Calculated properties

* Ag3RuCl6 [P6_3/m, no. 176]: r²SCAN+rVV10 net magnetization 0.00 μB per atom
* YRhW3O12 [R-3], start: HSE06: GW (G0W0 from HSE06) theoretical band gap Eg 4.98 eV
* K2TaNb3O11 [P1, no. 1]: DFT (r2SCAN) elastic shear modulus 49 GPa, Young's modulus 134 GPa
* MgPd9P12 [P2_1/c, no. 14], NM calculation: r²SCAN+rVV10 volume 16.2 Å³ per atom
* BaLa2MnO6 [Cm]: r²SCAN+U theoretical lowest direct bandgap 1.42 eV
* BaSrCa2Si2 [Pmn21]: SCAN crystal density 3.19 g/cm3
* Rb4Ba6Ni5Ir5O30 (01-12) [P-3m1, no. 164]: DFT (r2SCAN) specific surface energy 0.72 J m-2
* LiCa6Ni3O12 [R32, no. 155]: DFT (r2SCAN) theoretical band gap Eg 0.54 eV